Simulation summary

| Compound | Space group | System | Functional | Result |
|---|---|---|---|---|
| Hg$_3$S$_2$Se | No. 156 | - | r²SCAN | cell length a 4.249 Å; lattice constant c 10.43 Å; volumetric mass density 7.582 g/cm³; mean NN distance 2.581 Å; minimum distance between any two atoms 2.553 Å |
| AlC$_2$GeNb$_4$ | No. 187 | (11$\bar{2}$0) surface, slab thickness = 6.3 Å | HSE | calculated energy gap 0.00 eV |
| Hf5Pd3 | P4/mmm | - | r²SCAN | formation enthalpy -0.53 eV/atom |
| F$_6$ReSr | No. 225 | - | HSE | formation enthalpy -3.00 eV/atom |
| Bi$_2$Cs$_2$HgRb$_2$ | No. 166 | (11$\bar{2}$0) surface, slab thickness = 15.9 Å | DFT-LDA | calculated energy gap 0.17 eV |
| SScSe | No. 2 | - | HSE | average volume per atom 21.4 Å³/atom |
| Y2CI2 | P-3m1 | sheet, 1 layer | MS1 | effective mass of electrons 0.34 mₑ |
| Pd$_4$Ru$_3$ | No. 12 | - | BEEF-vdW | density of states within about 0.4 eV of the Fermi energy 1.344 states/eV per atom |
| FeMg$_2$O$_4$ | No. 141 | neutral N interstitial (N$_{\mathrm{i}}$), 28-site supercell | r²SCAN | maximum host-atom displacement Δr$_{max}$ 1.389 Å |
| AlIn$_2$N$_4$Sc | No. 82 | (100) surface, slab thickness = 12.0 Å | r²SCAN+D3(BJ) | surface energy 3.21 J/m2 |
| BaBi$_2$O$_4$ | No. 166 | - | PBEsol+D3(BJ) | calculated energy gap 2.44 eV |
| Cr$_3$Ru | No. 123 | - | GGA-PBEsol | compression modulus 277 GPa |